Computed values

r²SCAN+D3(BJ) predicts that tetragonal Sr4TeSe3 in P4/mmm (remark: doubtful) has a m_e* of 0.36 m₀.

DFT-PBEsol predicts that tetragonal NbZn2Al3 in P4/mmm has a ρλ product along [001] of 13.11 10⁻¹⁶ Ω m².